First-principles data

With r2SCAN meta-GGA, we obtain for the Li1 N3 V2(131) surface in C2/m, No. 12 a surface energy σ of 0.71 J/m^2.
With r2SCAN meta-GGA, we obtain for Cu1 P2 Sm1 in I4/mmm, No. 139 (remark: 4f levels left out) a calculated energy gap of 0.00 eV.
With r2SCAN meta-GGA, we obtain for F2 Sr2 Te1 in I4/mmm, No. 139 a shear modulus of 27 GPa and a Young's modulus of elasticity of 68 GPa.
Calculations on the Co2 S3 Sn3(31-42) surface in R-3, No. 148 (ISPIN = 1) with r2SCAN meta-GGA yield a surface energy σ of 0.93 J/m^2.
Calculations on chalcopyrite cadmium germanium phosphide in I-42d, No. 122 with r2SCAN+rVV10 yield a relative energy of the α-NaFeO<sub>2</sub>-type phase of 273 meV atom⁻¹.
With r2SCAN meta-GGA, we obtain for Cu4TiS4 in I-42m a shear modulus of 40 GPa and a Young's modulus of elasticity of 103 GPa.
Calculations on the In1 S3 Sc1(010) surface in Cmc2<sub>1</sub>, No. 36 with r2SCAN+rVV10 yield an ionization potential of 6.73 eV.
With r2SCAN meta-GGA, we obtain for Al1 Be1 H5 in P2<sub>1</sub>, No. 4 a bulk modulus K of 32 GPa.
Calculations on SiAs4Te7 in P-3m1 with rev-vdW-DF2 yield a volume of 27.4 Å^3/atom.
With r2SCAN+rVV10, we obtain for C4H2O3Cl2 in P-1 a shear modulus of 6 GPa and a Young's modulus of elasticity of 16 GPa.
Calculations on η-manganese(II) nitride in I4/mmm, No. 139 with r2SCAN meta-GGA (remark: not an altermagnet) yield a transport spin polarization for the optimal current direction of 0.00 %, a largest altermagnetic splitting between spin-up and spin-down bands of 0.00 eV and an average AM spin splitting of 0.000 eV.
Calculations on Ca3 O7 Ti2 in Cmc2<sub>1</sub>, No. 36 with HSE06 hybrid DFT yield a net magnetization of 0.00 μB per atom.
Calculations on Ca1 Ge2 Mn2 in I4/mmm, No. 139 with r2SCAN meta-GGA yield a bulk modulus K of 67 GPa.
With r2SCAN meta-GGA, we obtain for the Ge3 Nd1 V1(10-10) surface in P6<sub>3</sub>/mmc, No. 194 a surface energy σ of 1.15 J/m^2.
With r2SCAN meta-GGA, we obtain for the Heusler Fe<sub>2</sub>MnSi(331) surface an electron work function of 4.24 eV.
With r2SCAN meta-GGA, we obtain for Rh1 Zn3 in I4/mmm, No. 139 a bulk modulus K of 150 GPa.